Computed values

LAK on r²SCAN geometries gives an O vacancy holding one H (charge 0; as H on metal; the missing O was bonded to 2 In and 2 Zn; nearest metals Zn at 1.8 Å, Zn at 2.0 Å, Ga at 3.3 Å, In at 3.3 Å and In at 3.4 Å) in low-density non-crystalline InGaZnO4 (mass density 5.24 g/cm³) (remark: not checked against measurements; a learned potential made the glass; it may ionize in a larger cell; this form is never the stable one in HSE06) a second-moment width √M2 of the full In, Ga and H ESR hyperfine envelope of 558.5 mT, an rms EPR linewidth ΔB_rms (whole pattern, In, Ga and H hyperfine structure, top-contributing nucleus left out) of 16.7 mT and a spin participation number divided by the number of atoms in the cell (N ≈ 170) of 0.032.